## HgO40Si8Sr23 in P2
G0W0 from r2SCAN, before the exciton results
one-shot GW bandgap before subtracting the exciton binding energy: 5.04 eV

## smithsonite (zinc carbonate) in R-3c
G0W0 from r2SCAN, before the exciton results
one-shot GW bandgap before subtracting the exciton binding energy: 6.93 eV

## Na3O(N3) in P4/mbm
G0W0 from r2SCAN, before the exciton results
one-shot GW bandgap before subtracting the exciton binding energy: 4.26 eV

## Sn2(AsO4)(PO4)(OH)2·2H2O in P1
G0W0 from r2SCAN, before the exciton results
one-shot GW bandgap before subtracting the exciton binding energy: 6.55 eV